DFT results

Ru(EtCp)2 adsorbed on bare β-Si3N4(0001), adsorbed without dissociation, 0.67/nm² by r²SCAN+rVV10 (remark: partly dissociated, with a bond stretched by over 18%; the surface is metastable, as it has a lower form) => minimum Ru-Si distance between adsorbate Ru and surface Si 2.36 Å, minimum Ru-N distance between adsorbate Ru and surface N 2.18 Å, minimum C-Si distance between adsorbate C and surface Si 1.90 Å, minimum C-N distance between adsorbate C and surface N 1.47 Å, maximum adsorption-induced Ru–C bond length change 1.737 Å, largest adsorption-induced change in C-C bond length 0.137 Å